Calculated properties

According to DFT-PBEsol, the (100) TiNb4 surface [C2/m] (slab thickness = 13.4 Å) has a work function of 3.8 eV. At the DFT (LDA) level, the (001) surface of Ta4NbC4 [I4/m] (4.4 Å film) shows a work function of 3.6 eV. According to N12, the (110) Sc2NbZn surface [P4/mmm] (slab thickness = 4.3 Å) has a work function of 3.3 eV. According to hybrid DFT (HSE06), the (110) VRhSb surface [F-43m] (slab thickness = 6.4 Å) has a work function of 4.5 eV. According to WC, a (001) slab of MgZrSb (roughly 7 angstroms thick, using the ordered phase's crystallographic axes, outermost magnesium atoms replaced by lutetium) has a work function of 3.0 eV. At the DFT-PBEsol level, the (110) PdNiCu surface [I4mm] (slab thickness = 3.7 Å) shows a work function of 5.1 eV. According to GAM, the (11-20) surface of WMo2Ru3 [P-6m2] (5.5 Å film) has a work function of 4.2 eV. According to DFT-PBEsol, the (110) Hf2Pt2AlSb surface [I-42d] (slab thickness = 4.4 Å) has a work function of 4.2 eV.